* Au₂AgCu₂Pd₂ (#12): DFT-r2SCAN states at Fermi level with spin-orbit coupling 0.29 per eV per atom
* Ta₂GaAu₂Se₄ (#156): r2SCAN+rVV10 states at Fermi level with spin-orbit coupling 0.43 per eV per atom
* Sn₄La₅ (#12): DFT-r2SCAN states at Fermi level with spin-orbit coupling 0.59 per eV per atom
* Sn₂Zn₃Rh₂ (#194): DFT-r2SCAN states at Fermi level with spin-orbit coupling 0.42 per eV per atom
* Pd₆CrSb (#123): DFT-r2SCAN states at Fermi level with spin-orbit coupling 0.68 per eV per atom
* Heusler Pd2HfAl (Fm-3m): DFT-r2SCAN states at Fermi level with spin-orbit coupling 0.54 per eV per atom
* LaPd4In2Sn (R-3m): DFT-r2SCAN states at Fermi level with spin-orbit coupling 0.49 per eV per atom
* Rb2Hg2Bi (Immm): r2SCAN+rVV10 states at Fermi level with spin-orbit coupling 0.40 per eV per atom
* BiNiMg₄ (#71): DFT-r2SCAN states at Fermi level with spin-orbit coupling 0.42 per eV per atom
* Cu₂IrNi₃ (#70): DFT-r2SCAN states at Fermi level with spin-orbit coupling 0.89 per eV per atom, cohesive energy with spin-orbit coupling 4.60 eV/atom
* 1T-TiTe2 (P-3m1): r2SCAN+rVV10 states at Fermi level with spin-orbit coupling 0.44 per eV per atom
* Pt₇Pd₂Ba₃ (#166): DFT-r2SCAN states at Fermi level with spin-orbit coupling 0.50 per eV per atom